{"formula": "CaRb₂F₄", "sg": "I4/mmm", "xc": "DFT-LDA", "remark": "doubtful", "directionally averaged hole effective mass (harmonic mean) [m_0]": 4.790}
{"formula": "RbLi2F3", "sg": "I4/mmm", "xc": "r2SCAN+D3(BJ)", "directionally averaged hole effective mass (harmonic mean) [m_0]": 2.290}